Calculated properties

1. calcite-type ScBO3, Be on the B site (Be_{B}): HSE (remark: further charges may be stable) charge-state transition level (0/+) referenced to the VBM 0.29 eV, charge-state transition level (0/+) under the CBM 6.00 eV, charge-state transition level (-/0) referenced to the VBM 1.00 eV, charge-state transition level (-/0) under the CBM 5.30 eV
2. Ag2CdSiSe3S (Cm), vacancy on the Si sublattice (V_{Si}): HSE charge-state transition level (+/2+) referenced to the VBM 0.54 eV, charge-state transition level (+/2+) under the CBM 0.98 eV, charge-state transition level (2-/-) referenced to the VBM 0.88 eV, charge-state transition level (2-/-) under the CBM 0.63 eV
3. La3SbS6 (Cmc21), Sb on the S site (Sb_{S}), crystallographic site 8b, atomic coordinates (0.16, 0.24, 0.78): DD-RSH-CAM (remark: further charges may be stable) charge-state transition level (+/3+) referenced to the VBM 0.65 eV, charge-state transition level (+/3+) under the CBM 1.53 eV, charge-state transition level (-/+) referenced to the VBM 1.27 eV, charge-state transition level (-/+) under the CBM 0.92 eV
4. HfSiO4 (I41/amd), Y on Hf's site next to a vacancy of O: r²SCAN charge-state transition level (-/+) referenced to the VBM 2.76 eV, charge-state transition level (2-/-) referenced to the VBM 5.99 eV, charge-state transition level (3-/2-) referenced to the VBM 6.28 eV